Q: What does DFT-r2SCAN give for Ta2BS (P63/mmc)?
A: The shear modulus μ is 128 GPa and the Young's modulus is 318 GPa.